Task: estimate the r2SCAN result for V substituting for Mo in CsScMo2O8 [P-3m1] (1 in 6).
Answer: a 5.820 Å, cell length c 8.087 Å, mean dopant–neighbour distance over the 4 closest atoms 1.705 Å and relative variation of the volume per atom -0.495 %

Task: estimate the r2SCAN result for cobalt substituting for nickel in Y5NiPb3 [P6_3/mcm] (1 of 4 replaced).
Answer: a 9.123 Å, cell length c 6.730 Å, mean dopant–neighbour distance over the 6 closest atoms 2.702 Å and relative variation of the volume per atom -0.013 %

Task: estimate the PBEsol result for copper substituting for aluminum in CsCl-type FeAl (1 of 16 replaced).
Answer: a 2.844 Å, mean dopant–neighbour distance over the 8 closest atoms 2.409 Å and relative variation of the volume per atom -0.199 %

Task: estimate the PBEsol result for UPdIn [P-62m].
Answer: a 7.163 Å, cell length c 4.223 Å, calculated density 12.19 g/cc, mean nearest-neighbour (NN) spacing 2.835 Å and average distance from Pd to its 9 nearest neighbors 2.896 Å
Experimentally, UPdIn (P-62m) has a = 7.414 Å (Fe2P type).

Q: What does r2SCAN give for CaAg4P2 [P4_2/mnm]?
A: The a is 7.921 Å, the cell length c is 4.165 Å, the calculated density is 6.780 g/cc, the mean nearest-neighbour (NN) spacing is 2.628 Å and the minimum interatomic distance is 2.539 Å.

Task: estimate the r2SCAN result for boron substituting for carbon (next to 3 Si and 1 W) in WSi5C6 [P2] (1 of 12 replaced).
Answer: a 4.441 Å, b-axis length 4.453 Å, cell length c 7.053 Å, mean dopant–neighbour distance over the 4 closest atoms 1.986 Å and relative variation of the volume per atom 1.266 %

Task: estimate the r2SCAN result for Pt substituting for Pd in PdTe2 [P-3m1] (1 in 9).
Answer: a 4.069 Å, cell length c 5.242 Å, mean dopant–neighbour distance over the 6 closest atoms 2.699 Å and relative variation of the volume per atom 0.340 %

Q: What does r2SCAN give for zirconium substituting for aluminum in PdAl2 [Fm-3m] (1 of 16 replaced)?
A: The a is 5.948 Å, the mean dopant–neighbour distance over the 4 closest atoms is 2.635 Å and the relative variation of the volume per atom is 2.333 %.

Task: estimate the r2SCAN result for silicon substituting for aluminum in Hf4AlGe7 [C2] (1 of 4 replaced).
Answer: a 5.328 Å, b-axis length 5.325 Å, cell length c 15.16 Å, mean dopant–neighbour distance over the 12 closest atoms 2.963 Å and relative variation of the volume per atom -0.077 %

Task: estimate the r2SCAN result for Hf2ZrNi2Si3 [C2/m].
Answer: a 9.841 Å, b-axis length 3.834 Å, cell length c 12.91 Å and conventional unit cell angle β 90.06 degrees

Task: estimate the HSE06 result for ruthenium substituting for niobium in fergusonite LuNbO4 [C2/c] (with 25% ruthenium).
Answer: a 6.914 Å, b-axis length 10.86 Å, cell length c 5.003 Å, mean dopant–neighbour distance over the 4 closest atoms 1.849 Å and relative variation of the volume per atom -0.800 %

Q: What does r2SCAN give for Sn substituting for Ni in Ni3In [P63/mmc] (1 in 18)?
A: The a is 5.351 Å, the cell length c is 4.252 Å, the mean dopant–neighbour distance over the 12 closest atoms is 2.700 Å and the relative variation of the volume per atom is 3.289 %.